Computed values

Within ωB97M-V/SMD//B3LYP-D4, the splitting of the SiF-Si bond by HF2⁻ beneath the dimer of a water-solvated nine-atom Si(100) cage with dangling bonds saturated by hydrogen (3 further explicit waters, etchant at 1 mol/L, associative path) (remark: this method missed its lab check; no saddle was found, so a constrained structure stands in for it) is found to have a TS2 electronic energy referenced to the free reactants (Si-Si bond-breaking step) of 2.4 kJ/mol and an electronic energy of the third transition state relative to the separated reactants (Si-F forms and H transfer) of 14.9 kJ/mol.

Within ωB97M-V/SMD//B3LYP-D4, the Si-O bond-breaking step for hydridosilsesquioxane (cluster model SiH2(OH)-OSiH3) reacting with F⁻ in water (3 further explicit waters, etchant at 1 mol/L, associative path) (remark: this method missed its lab check; no saddle was found, so a constrained structure stands in for it) is found to have a relative electronic energy of TS2 (Si-O scission, separated reactants as zero) of -6.5 kJ/mol.

the aqueous oxidation of the Si-Si bond of SiHF-Si on an edge of a ten-atom cage cut from silicon and capped with H, as on a (100) face (a cluster model of silicon) by peracetic acid (3 further explicit waters, etchant at 1 mol/L, multistep oxidation) was studied in ωB97M-V/SMD//B3LYP-D4 (remark: this method missed its lab check; a structure keeps a stray imaginary mode), where its electronic energy of the second transition state relative to the separated reactants (Si-O forms, Si-Si breaks, O-O breaks and 2 H transfers) equals 8.6 kJ/mol.

Within ωB97M-V/SMD//B3LYP-D4, the aqueous cleavage of the Si-N bond of Si(NH2)2(OH)-NHSiH3 (a cluster model of silicon nitride) by HF with HCl (3 further explicit waters, etchant at 1 mol/L, its parts already together, associative path) (remark: this method missed its lab check; the vibrations don't confirm a saddle) is found to have an electronic energy of the second transition state (formation of the Si–O bond) with respect to the isolated reactants of -167.2 kJ/mol.